Calculated properties

LuTaC in R3m; r2SCAN+rVV10; magnetization M: 0.00 μB/atom
KSnSb in R3m; r2SCAN+rVV10; magnetization M: 0.00 μB/atom
Ba2HgCd2Bi3 in Cmcm; r2SCAN+rVV10; magnetization M: 0.00 μB/atom
Rb$_{2}$LiAlH$_{6}$ in R$\bar{3}$m; r2SCAN+rVV10; magnetization M: 0.00 μB/atom
SrSn$_{2}$As$_{2}$ in R$\bar{3}$m; r2SCAN+rVV10; magnetization M: 0.00 μB/atom
Rb$_{2}$Zr$_{5}$Se$_{6}$S$_{2}$ in P$\bar{3}$m1; DFT (r2SCAN); magnetization M: 0.00 μB/atom
Al$_{5}$Sb$_{2}$As$_{3}$ in I$\bar{4}$m2; DFT (r2SCAN); magnetization M: 0.00 μB/atom
Cd2 K1 Na1 P2 in Pmma; r2SCAN+rVV10; magnetization M: 0.00 μB/atom
CdInCl$_{3}$ in Pnma; HSE06+D3; magnetization M: 0.00 μB/atom
BaNiN in P4$_{2}$/mmc; DFT (r2SCAN); magnetization M: 0.00 μB/atom
BaPdIn$_{2}$ in Cmcm; DFT (r2SCAN); magnetization M: 0.00 μB/atom
Ni$_{3}$Zn$_{2}$ in I4/mmm; DFT (r2SCAN); magnetization M: 0.00 μB/atom
ThIr$_{2}$Ge$_{2}$ in P4/nmm; DFT (r2SCAN); magnetization M: 0.00 μB/atom
PbZrBr$_{2}$ in P$\bar{3}$m1; r2SCAN+rVV10; magnetization M: 0.00 μB/atom
Sr$_{4}$NiPdCu$_{2}$ in Pmm2; DFT (r2SCAN); magnetization M: 0.00 μB/atom
CaRhH2 in P4/mmm; DFT (r2SCAN); magnetization M: 0.00 μB/atom
Cs$_{2}$NaAs$_{7}$ in R3m; r2SCAN+rVV10; magnetization M: 0.00 μB/atom
KAc2SbTe5 in Pmm2; r2SCAN+rVV10; magnetization M: 0.00 μB/atom
K2Mo2O7 in P-1; DFT (r2SCAN); magnetization M: 0.00 μB/atom
Pd$_{3}$HgCd$_{2}$ in P4/mmm; DFT (PBEsol); magnetization M: 0.00 μB/atom
CsPbPSe$_{4}$ in Pnma; r2SCAN+rVV10; magnetization M: 0.00 μB/atom
L21 Cu₂DyIn; DFT (r2SCAN) (remark: 4f moments left out); magnetization M: 0.00 μB/atom
bismuth sulfobromide (BiSBr) in Pmmn; r2SCAN+rVV10; magnetization M: 0.00 μB/atom
Ba$_{3}$In$_{2}$As$_{4}$ in C2/c; r2SCAN+rVV10; magnetization M: 0.00 μB/atom